Computed values

| Crystal | Space group | Case | Functional | Remark | Result |
|---|---|---|---|---|---|
| Ca2CuPd2 (100) surface | Immm, no. 71 | film thickness 6.4 Å | DFT (PBEsol) | - | surface formation energy 1.15 J m-2 |
| Mo2P3As | Cm | (010) surface, 6.3 Å film | BEEF-vdW | - | mean density of states in a window of roughly ±0.2 eV centred on E_F 0.842 states/eV per atom |
| C4Mo2SiTi (11-20) surface | P3m1, no. 156 | film thickness 5.0 Å | HSE06 hybrid DFT | doubtful: this k-mesh is coarse for a metal | IP 4.17 eV |
| RhSn2 | I4/mcm, no. 140 | - | N12 | - | mean density of states in a window of roughly ±0.4 eV centred on E_F 0.405 states/eV per atom |
| In2Mg6Pt | P31m, no. 157 | - | HSE06 hybrid DFT | - | mean density of states in a window of roughly ±0.4 eV centred on E_F 0.315 states/eV per atom |
| Al2O4Zn spinel | - | Br_O, site fraction 1/16 | DFT (PBEsol) | - | computed widest DOS gap near the Fermi level E_F 3.048 eV; computed highest occupied to lowest unoccupied eigenvalue gap 0.000 eV |
| FeNi3B2 | C2 | Zn substituting for Ni (next to 4 B, 4 Fe and 7 Ni), 8.33% Zn | DFT (PBEsol) | - | cell length a 6.506 Å; b lattice parameter 4.963 Å; lattice constant c 6.534 Å; ⟨d⟩ from the doped site to its 15 NNs 2.490 Å; change in cell volume per atom 1.308 % |
| OS2W | P4/mmm, no. 123 | - | r2SCAN meta-GGA | - | V/N 20.8 A^3/atom |